Computed values

[DFT-PBEsol] three-coordinate F in the HfO2 layer of a HfO2 (4.6 nm)/SiO2 (1.6 nm) gate stack with an interface dipole of −0.2 V: EOT = 2.64 nm